Simulation summary

BLYP predicts that Na3ClI2 [P-3m1] (remark: doubtful: it includes the strain energy of another functional's geometry) has a formation enthalpy of -1.6 eV per atom.